CaHF (F-43m) | DFT (PBE) | lattice constant a 5.472 angstrom | ρ 2.436 g/cc | mean nearest-neighbour distance 2.369 angstrom | minimum distance between any two atoms 2.369 angstrom
Ga3AlB2P6 (Cm) | DFT-LDA | reciprocal of the direction-averaged inverse hole effective mass 0.260 mₑ
rock-salt TiC (Fm-3m), O substituting for C (O_C), 1 in every 16 substituted | DFT (PBEsol) | ΔE_sub -4.45 eV
Pb5SnO6 (Pm), ultrathin sheet, 2 layers thick | PBE0@PBE (remark: doubtful) | VBM depth below vacuum 4.68 eV
Co2B, (101) film, about 8 Å thick, with P for the outermost B | DFT (PBEsol) | electron work function 4.89 eV
NiSi2 (Fm-3m), Co substituting for Ni, 1 in 8 | r2SCAN meta-GGA | ΔE_sub -0.66 eV
Al6PAs2Sb3 (P3m1), neutral Sb-on-Al antisite (site 4 of 6), 48-atom cell | DFT (PBE) | calculated E_LUMO − E_HOMO 0.000 eV
CdHgS2 (Pca21), (100) surface, 7.2 Å film | r2SCAN+D3(BJ) | calculated band gap 1.67 eV
SnGeSi(010) surface (Cm), slab thickness 6.3 Å, H-passivated | DFT (PBE) | centre-to-centre vertical distance between the film's highest and lowest atoms other than hydrogen 4.222 angstrom | minimum pair distance r_min (H atoms omitted) 2.414 angstrom
Pb4SnSe5(100) surface (I4/mmm), 8.8-Å-thick slab | DFT (PBE) | EA 3.64 eV
HfSnSi2O8 (Cm) | DFT (PBE) | E_form -2.45 eV per atom
zinc-blende CdSe(110) surface (F-43m), 8.6-Å-thick slab | HSE06@PBE | calculated minimum direct band gap 2.155 eV [experiment: bulk CdSe (zincblende, F-43m): band gap 1.7 eV (300 K)]